With rev-vdW-DF2, we obtain for the band of the bend of OH bonded to Si (the highest in wavenumber of 3 such; one mode per cell) at the reacting site after the step O-H* + SiPh(OMe)3 → O-SiPh(OMe)2* + MeOH on α-cristobalite SiO2(101) with 4.9 single silanols per nm² (1.6 nm² cell) (remark: not checked against measurements; the product may have lower forms) an out-of-plane IR intensity per cell of 8.8 km/mol. With rev-vdW-DF2, we obtain for the band of the bend of OH bonded to two Zn (the lower in wavenumber of 2 such; one mode per cell) at the reacting site before the step O-H* + O-SiH3* → (O)2SiH2* + H2 (earlier: SiH3(NiPr2) binds at O-H and loses NiPr2 as HNiPr2) on amorphous InGaZnO4 slab bearing 6.9 OH per square nanometer of surface (lateral cell size 1.2 nm²) (remark: not checked against measurements; one small patch, and a learned potential made the glass; less sure, as it couples to atoms that were held) an out-of-plane IR intensity per cell of 4.2 km/mol.